## distorted, bare (100) slab of cubic TaN, C atom (bonded to 2 H and 2 C) of intact adsorbed EtCOOH, coverage 0.65 per nm²
r2SCAN on r2SCAN+rVV10 geometries results
remark: the thin slab distorts; the surface is metastable, as it has a lower form; at best metastable, as a reacted form is lower
ground-state Bader charge of C: 0.01 e

## hydroxyl-terminated monoclinic HfO2 (-111) (terminal OH: 2.3 nm⁻², bridging OH: 2.3 nm⁻², H2O: 2.3 nm⁻²), C atom (in C5HF6O2; bonded to O and 2 C; one of 2 alike) of reacted hexafluoroacetylacetone (enol) (split into C5HF6O2 (on Hf) and H (on O)), coverage 0.76 per nm²
r2SCAN on r2SCAN+rVV10 geometries results
remark: other products may be lower
ground-state Bader charge of C: 0.89 e
max–min spread in initial-state C 1s chemical shifts among like atoms: 0.14 eV

## uncovered (110) face of tungsten, C atom (bonded to H and 2 C, and to W of the surface; C-C 1.47 to 1.49 Å, C-surface W 2.11 Å) of intact adsorbed Mo(C6H6)2, coverage 0.88 per nm²
r2SCAN on r2SCAN+rVV10 geometries results
remark: partly dissociated, with a bond stretched by over 18%
ground-state Bader charge of C: -0.27 e
Q_Bader of C (final state, incl. core-hole charge): -1.17 e
Bader electrons gained by the adsorbate upon core-hole creation (overestimates the charge transfer): 0.89

## uncovered (0001) face of ruthenium, C atom (bonded to H, 2 C and Hf, and to Ru of the surface) of intact adsorbed HfCp2Cl2, coverage 0.99 per nm²
r2SCAN on r2SCAN+rVV10 geometries results
remark: partly dissociated, with a bond stretched by over 18%
ground-state Bader charge of C: -0.19 e
Q_Bader of C (final state, incl. core-hole charge): -1.08 e
Bader electrons gained by the adsorbate upon core-hole creation (overestimates the charge transfer): 0.93